First-principles data

## zincblende HgSe(110) surface, film thickness 4.3 Å
PBEsol+D3 results
E_vac − E_CBM: 4.00 eV

## monoclinic CdZnCl₄ (C2/m, no. 12), 2D slab, 2 monolayers
HSE06@PBE results
E_vac − E_CBM: 3.52 eV

## monoclinic MnSbS₂Br(010) surface (C2/m, no. 12), film thickness 3.8 Å
DFT-PBEsol results
E_vac − E_CBM: 4.32 eV

## Hf₃S₄Se₂, 2D slab
PW91 results
E_vac − E_CBM: 5.14 eV

## InGaAl2N4 (P3m1), (11-20) surface, 8.1 Å film
HSE06@PBE results
E_vac − E_CBM: 3.89 eV

## monoclinic GaAlS₃(010) surface (Cc, no. 9), film thickness 12.8 Å
DFT-PBEsol results
E_vac − E_CBM: 4.29 eV

## Sb4S3Te3, neutral S vacancy (3-fold site) in a sheet, 20-atom cell
HSE06@PBE results
E_vac − E_CBM: 4.35 eV

## PtS2 (P-3m1), sheet, 4 layers
DFT-PBE results
E_vac − E_CBM: 4.90 eV

## orthorhombic Ba₂PdO₃(100) surface (Immm, no. 71), film thickness 7.7 Å
DFT-r2SCAN results
E_vac − E_CBM: 1.79 eV

## orthorhombic Cd₄ZnS₃Se₂(100) surface (Imm2, no. 44), film thickness 4.1 Å
HSE06+D3(BJ) results
E_vac − E_CBM: 3.39 eV

## CdI2-type SnSe₂, 2D slab, 2 monolayers
PBE+D3 results
E_vac − E_CBM: 5.32 eV
expt.: SnSe2 (P-3m1): electron affinity 5.18 eV (n-type)

## LuScSbBi, slab cut parallel to the (112̄0) plane, approx. thickness 9 Å, As instead of the outermost Bi
DFT-PBE results
E_vac − E_CBM: 3.98 eV

## α-quartz SiO₂(0001) surface, film thickness 10.9 Å
DFT-PBEsol results
E_vac − E_CBM: 4.71 eV
expt.: SiO2 (amorphous): electron affinity 0.9 eV (300 K, approximate)

## PbSn3O8 (Cmmm), (010) surface, 6.9 Å film
DFT-PBE results
E_vac − E_CBM: 7.00 eV

## rhombohedral Bi₂Te₃ (R3̄m, no. 166), 2D slab, 2 monolayers
r2SCAN+D3(BJ) results
E_vac − E_CBM: 4.34 eV
expt.: Bi2Te3 (R-3m): electron affinity 5.2 eV

## monoclinic Bi₂Sb₂SeTe₅ (C2/m, no. 12), 2D slab, 1L nanosheet
HSE06@PBE results
E_vac − E_CBM: 4.20 eV

## β-Si₃N₄(0001) surface, film thickness 4.4 Å
DFT-r2SCAN results
E_vac − E_CBM: 4.39 eV
expt.: Si3N4 (amorphous): electron affinity 2 eV

## SnGe3 (R3m), (11-20) surface, 8.3 Å film, hydrogen-capped
DFT (LDA) results
E_vac − E_CBM: 3.89 eV

## hexagonal-diamond Ge(101̄0) surface (P6₃/mmc, no. 194), 13.8 Å thick hydrogen-passivated film
DFT-PBE results
E_vac − E_CBM: 3.21 eV

## WS₂, 2D slab
DFT-HSE06 results
E_vac − E_CBM: 3.54 eV

## hexagonal AlN (P6̄m2, no. 187), 2D slab, 2 monolayers
HSE06@PBE results
remark: doubtful
E_vac − E_CBM: 2.77 eV
expt.: AlN (phase not stated): electron affinity 1.9 eV (clean surface, approximate)

## α-quartz GeO₂(0001) surface (P3₂21, no. 154), film thickness 5.8 Å
DFT (LDA) results
E_vac − E_CBM: 6.57 eV

## rocksalt ZnO(001) surface (Fm3̄m, no. 225), film thickness 10.7 Å
DFT-PBEsol results
E_vac − E_CBM: 4.36 eV
expt.: ZnO (P63mc): electron affinity 4.35 eV (approximate)

## rhombohedral GaS (R3̄m, no. 166), 2D slab, 2 monolayers
HSE06@PBE results
E_vac − E_CBM: 3.46 eV